DFT results

r²SCAN+rVV10 predicts that the reaction C5HF6O2* + H2 → Hhfac + H* at a full inhibitor layer of hexafluoroacetylacetone (enol) (bound by Hhfac → C5HO2F6* + ½ H2; 2.7 per nm²) on bare Cu(111) (1.48 nm² cell) (remark: this method missed its lab check on layers' densities and losses; a lower path may exist) has a transition-state energy (relative to the separated reactants) of 0.58 eV and a largest barrier from a minimum on the path itself of 0.53 eV.
rev-vdW-DF2//r²SCAN+rVV10 gives the reaction O-H* + MoO2Cl2 → O-MoO2Cl* + HCl at a full inhibitor layer of (3-aminopropyl)triethoxysilane (bound by APTES + H* → SiC7H18NO2* + C2H6O; 1.4 per nm²) on amorphous SiO2 with 4.1 OH per 100 Å² of surface (1.45 nm² surface unit cell) (remark: not checked against measurements; an unconfirmed saddle; one patch of a glass that a learned potential made; the slab has a lower form) a transition-state energy (relative to the separated reactants) of 0.29 eV and an activation barrier (from the adsorbed state) of 1.14 eV.
optB88-vdW//r²SCAN+rVV10 predicts that the reaction [CH3O3S]* + Ru(tmm)(CO)3 → [CH3O3S]Ru(tmm)(CO)2* + CO (Ru(tmm)(CO)3 = tricarbonyl(trimethylenemethane)ruthenium) at a full inhibitor layer of methanesulfonic acid (bound by MeSO3H → CH3SO3* + ½ H2; 5.7 per nm²) on bare Ru(0001) (1.57 nm² cell) (remark: not checked against measurements; an unconfirmed saddle) has a transition-state energy (relative to the separated reactants) of 1.00 eV and an activation barrier (from the adsorbed state) of 1.52 eV.
r²SCAN+rVV10 gives the reaction O-H* + Hf(NMe2)4 → O-Hf(NMe2)3* + HNMe2 (Hf(NMe2)4 = tetrakis(dimethylamido)hafnium) at a full inhibitor layer of 2,2,6,6-tetramethyl-3,5-heptanedione (enol) (bound by Hthd + OH* → C11H19O2* + H2O; 1.7 per nm²) on amorphous HfO2 with 6.7 OH per 100 Å² of surface (1.19 nm² surface unit cell) (remark: not checked against measurements; a surface atom is drawn up, over an unknown barrier; an unconfirmed saddle; one patch of a glass that a learned potential made) a transition-state energy (relative to the separated reactants) of 1.18 eV, an activation barrier (from the adsorbed state) of 1.83 eV and a shift of the transition-state energy by the inhibitor (inhibited less uninhibited surface, each at its best site) of 3.24 eV.
optB88-vdW//r²SCAN+rVV10 predicts that the reaction HfCl4 → HfCl3* + Cl* at a full inhibitor layer of butanal (bound by butanal → C4H7O* + ½ H2; 5.9 per nm²) on bare Mo(110) (1.54 nm² cell) (remark: not checked against measurements; includes a rearrangement of the surface; the top may be a constrained point on the way into the layer) has a transition-state energy (relative to the separated reactants) of 0.38 eV and a shift of the transition-state energy by the inhibitor (inhibited less uninhibited surface, each at its best site) of 3.14 eV.
rev-vdW-DF2//r²SCAN+rVV10 predicts that the reaction SiH2(g) + H* → SiH3* (insertion in a surface bond) at a surface C atom on H-covered 4H-SiC(000-1) (0.98 nm² cell) (remark: not checked against measurements; a structure isn't fully relaxed) has a transition-state energy (relative to the separated reactants) of 0.02 eV.
HSE06-D3(BJ)//r²SCAN+rVV10 predicts that the reaction N-H* + Si2Cl6 → N-SiCl3* + SiHCl3 on a-Si3N4 surface bearing 4.3 NH2 groups and 4.3 NH groups per nm² (1.16 nm² surface unit cell) (remark: r2SCAN+rVV10 missed its lab check on barriers; a higher saddle may lie on the way; its edge-sharing tetrahedra may be unusually reactive; one patch of a glass that a learned potential made; the slab has a lower form) has a transition-state energy (relative to the separated reactants) of -0.68 eV.
rev-vdW-DF2//r²SCAN+rVV10 gives the reaction Mo(C6H6)2 → Mo(C6H6)* + C6H6 at a full inhibitor layer of bis(dimethylamino)dimethylsilane (bound by SiMe2(NMe2)2 + H* → SiC4H12N* + C2H7N; 1.8 per nm²), less one molecule per cell, on amorphous Al2O3 with 7.2 OH per 100 Å² of surface (1.11 nm² surface unit cell) (remark: not checked against measurements; a structure isn't fully relaxed; from a constrained structure, not a true saddle; one patch of a glass that a learned potential made; the slab has a lower form; the true top may be higher) a transition-state energy (relative to the separated reactants) of 0.08 eV and a shift of the transition-state energy by the inhibitor (inhibited less uninhibited surface, each at its best site) of -0.98 eV.
rev-vdW-DF2//r²SCAN+rVV10 gives the reaction O-[C3H9Si]* + MoO2Cl2 → O-MoOCl2(O[C3H9Si])* at a full inhibitor layer of (dimethylamino)trimethylsilane (bound by SiMe3(NMe2) + H* → SiC3H9* + C2H7N; 3.4 per nm²), less one molecule per cell, on amorphous TiO2 with 4.1 OH per nm² (1.46 nm² cell) (remark: not checked against measurements; one patch of a glass that a learned potential made) a transition-state energy (relative to the separated reactants) of 0.88 eV, an activation barrier (from the adsorbed state) of 1.53 eV and a reaction energy (from the separated reactants to the adsorbed products) of -0.59 eV.
rev-vdW-DF2//r²SCAN+rVV10 gives the reaction Ru(tmm)(CO)3 → Ru(tmm)(CO)2* + CO (Ru(tmm)(CO)3 = tricarbonyl(trimethylenemethane)ruthenium) at a full inhibitor layer of bis(dimethylamino)dimethylsilane (bound by SiMe2(NMe2)2 + H* → SiC4H12N* + C2H7N; 1.9 per nm²), less one molecule per cell, on disordered RuO2 layer on Ru(0001), with 3.8 OH per nm² (a model of ruthenium's native oxide) (1.57 nm² cell) (remark: not checked against measurements; an unconfirmed saddle; its electronic state is in doubt; one patch of a glass that a learned potential made) a transition-state energy (relative to the separated reactants) of 0.88 eV, an activation barrier (from the adsorbed state) of 1.56 eV and a shift of the transition-state energy by the inhibitor (inhibited less uninhibited surface, each at its best site) of 0.29 eV.
r²SCAN on r²SCAN+rVV10 geometries predicts that the reaction Si-O + H2O → Si-OH + H-O of one molecule with one Si-O bond in amorphous HfSiO4 network (site-averaged over 3 representative bonds) (remark: barely checked against measurements; a learned potential made the glass; probably about 0.2 eV too low, to judge by coupled cluster on molecules; the search is unsure in glasses with a metal; at some sites the attacked bond doesn't fully break) has a transition-state energy (relative to the free gas and the empty glass) of 1.55 eV.
r²SCAN+rVV10 predicts that the reaction Ru(tmm)(CO)3 → Ru(tmm)(CO)2* + CO* (Ru(tmm)(CO)3 = tricarbonyl(trimethylenemethane)ruthenium) at a full inhibitor layer of 3-hexyne (bound by hexyne → C6H9* + ½ H2; 3.4 per nm²) on bare W(110) surface (1.48 nm² surface unit cell) (remark: not checked against measurements; a higher saddle may lie on the way) has a transition-state energy (relative to the separated reactants) of 2.35 eV, an activation barrier (from the adsorbed state) of 2.85 eV and a shift of the transition-state energy by the inhibitor (inhibited less uninhibited surface, each at its best site) of 8.08 eV.
r²SCAN+rVV10 predicts that the reaction [C2H6N]* + Ru(C6H6)(chd) → [C2H6N]Ru(C6H6)* + chd (Ru(C6H6)(chd) = (benzene)(1,3-cyclohexadiene)ruthenium) at a full inhibitor layer of bis(dimethylamino)dimethylsilane (bound by SiMe2(NMe2)2 → SiC4H12N* + C2H6N*; 1.1 per nm²) on clean TiN(100) (1.78 nm² surface unit cell) (remark: not checked against measurements; from a constrained structure, not a true saddle; the true top may be higher) has a transition-state energy (relative to the separated reactants) of 1.95 eV.